At the PBEsol level, trigonal Mo3Se6Te2W in P3m1, trigonal shows a calculated widest gap near the Fermi level of 0.380 eV and a calculated gap between filled and empty levels of 0.380 eV.

At the r2SCAN+rVV10 level, trigonal HfSSe3Ti in P3m1, trigonal shows a density of states within about 0.4 eV of the Fermi level of 0.141 states/eV per atom.

According to PBE, monoclinic AsGaIn5Sb5 in Cm, monoclinic has an energy of mixing from Ga6AsSb5 and In6AsSb5 in the Cm structure of 17.05 meV/atom.

According to PBEsol, a 2D slab of 1T-PtSe2 in P-3m1, trigonal (1 layer) has a calculated smallest direct gap of 1.522 eV.

According to PW91, a V_{Hf}^{×} center (4-fold site) in tetragonal Hf2O8SiSn in I-4m2, tetragonal (24-atom cell, from the pure elements) (remark: doubtful: it includes the strain energy of another functional's geometry) has a defect formation energy of 17.00 eV.

At the rev-vdW-DF2 level, a neutral Se vacancy (site 4 of 4) in WSeTe in P3m1 (36-atom cell, from the pure elements) shows a defect formation energy of 3.35 eV.

At the MS2 level, the B2 CoGa (110) surface (8.1 Å film) (remark: doubtful: it includes the strain energy of another functional's geometry) shows a surface energy of 1.88 J/m².

At the PBEsol level, PbSb2O6-type CaO6Sb2 shows an energy of formation of -2.01 eV per atom.

According to r2SCAN+rVV10, the orthorhombic Hf2N3Ti (010) surface in Immm, orthorhombic (6.7 Å film) (remark: doubtful: it includes the strain energy of another functional's geometry) has a surface energy of 1.93 J/m².

According to MACE-MPA-0 (machine-learned potential), a S_{N} center (next to 3 Si) in rhombohedral N8Si3Zr3 in R3, rhombohedral (1 in 16) has a substitution energy of 0.44 eV.

According to PBE+rVV10L, the AlN (10-10) surface (5.4 Å film) has an ionization potential of 5.71 eV. In experiments on AlN (P63mc), the ionisation energy is 9.5 eV (air-exposed epitaxial film, unchanged after sputter and anneal, synchrotron ARUPS).

According to PBE, the hcp Sc (0001) surface (5.2 Å film) has a density of states within about 0.2 eV of the Fermi level of 2.997 states/eV per atom.